Computed values

[r2SCAN+rVV10] AlN(10-10), with one OH on each top Al and one H on each top N, band of the Al-O stretch of OH bonded to Al and Hf (one mode per cell) at the reacting site after the step O-H* + HfCl4 → O-HfCl3* + HCl, 0.9 nm² cell (remark: the product may have lower forms): harmonic vibrational frequency = 716 cm-1, ν̃_harm with H replaced by ²H = 691 cm-1
[r2SCAN+rVV10] α-cristobalite SiO2(101) with 4.9 single silanols per nm², band of the Si-O stretch of OH bonded to Hf and Si (one mode per cell) at the reacting site after the step O-Hf(OMe)3* + H2O → O-Hf(OH)(OMe)2* + MeOH (earlier: Hf(OMe)4 monomer binds at O-H and loses OMe as MeOH), 1.6 nm² cell (remark: such values missed their lab check in r2SCAN+rVV10; the product may have lower forms): harmonic vibrational frequency = 855 cm-1, ν̃_harm with H replaced by ²H = 861 cm-1